Calculated properties

the H adatom on freestanding monolayer buckled arsenene was studied in r2SCAN+rVV10 (remark: not checked against measurements), where its formation energy when neutral (from H2 gas) equals 1.08 eV.
Within r2SCAN+rVV10, interstitial Ni inside the layer in free-standing monolayer 1T-PtSe2 (remark: not checked against measurements) is found to have a formation energy when neutral (from fcc Ni) of 2.01 eV.
B-site O substitutional in a freestanding hexagonal BN sheet was studied in r2SCAN+rVV10 (remark: the same atoms are lower as another defect; depends on the cell's size; not checked against measurements), where its formation energy when neutral (from O2 gas and α-B) equals 7.75 eV.
molybdenum atom replacing tungsten in a free-standing 2H-WTe$_{2}$ monolayer was studied in HSE06 (remark: a lower bound, as the guest's own compounds aren't counted; not checked against measurements), where its formation energy when neutral (W-rich, with Mo from bcc Mo) equals -0.62 eV and its formation energy when neutral (Te-rich, with Mo from bcc Mo) equals -1.01 eV.
substitutional P on the S site in freestanding 1T-ZrS$_{2}$ monolayer was studied in r2SCAN+rVV10 (remark: not checked against measurements), where its formation energy when neutral (from black P and α-S) equals 3.04 eV.
yttrium atom replacing sulfur in a free-standing 2H-MoS$_{2}$ monolayer was studied in r2SCAN+rVV10 (remark: a lower bound, as the guest's own compounds aren't counted; not checked against measurements), where its formation energy when neutral (Mo-rich, with Y from hcp Y) equals -0.15 eV and its formation energy when neutral (S-rich, with Y from hcp Y) equals 1.23 eV.
Within rev-vdW-DF2, substitutional Mo on the Hf site in freestanding 1T-HfSe$_{2}$ monolayer (remark: depends on the cell's size; a lower bound, as the guest's own compounds aren't counted; not checked against measurements) is found to have a formation energy when neutral (Hf-rich, with Mo from bcc Mo) of 3.52 eV and a formation energy when neutral (Se-rich, with Mo from bcc Mo) of -0.30 eV.
Within r2SCAN+rVV10, Al on Hf's site in free-standing monolayer 1T-HfS2 (remark: depends on the cell's size; a carrier spreads over the cell; not checked against measurements) is found to have a formation energy when neutral (from fcc Al and hcp Hf) of 3.55 eV.
the N_S substitution with a neighbouring V_S on the far side of free-standing 1L 2H-WS$_{2}$ was studied in r2SCAN+rVV10 (remark: a lower bound, as the guest's own compounds aren't counted; not checked against measurements), where its formation energy when neutral (W-rich, with N from N2 gas) equals 1.76 eV and its formation energy when neutral (S-rich, with N from N2 gas) equals 4.31 eV.
free-standing 2H-WSe$_{2}$ ML with Mo at one W site and an H atom adsorbed beside it was studied in HSE06 (remark: the same atoms are lower as another defect; not checked against measurements), where its formation energy when neutral (from bcc Mo, H2 gas and bcc W) equals 1.43 eV.
Within r2SCAN+rVV10, an adatom of Cl on free-standing monolayer 1T-SnSe2 (remark: not checked against measurements) is found to have a formation energy when neutral (from Cl2 gas) of 0.24 eV.
In on Ge's site in free-standing monolayer GeS (puckered) was studied in r2SCAN+rVV10 (remark: a lower bound, as the guest's own compounds aren't counted; not checked against measurements), where its formation energy when neutral (Ge-rich, with In from solid In) equals 0.07 eV and its formation energy when neutral (S-rich, with In from solid In) equals -0.26 eV.